Computed values

Cu2WS4, 2D form, biaxially strained in plane by +4% | r2SCAN | mean in-plane stress, positive in tension: 2.087 N/m